Simulation summary

compound, space group, system, functional, volume [Å³/atom]
triclinic CuBe3AlSe5, "P1, no. 1", -, r²SCANh, 18.8
tetragonal dimagnesium cobalt pentahydride (Mg2CoH5), "I4mm, no. 107", non-spin-polarized, r²SCAN, 8.0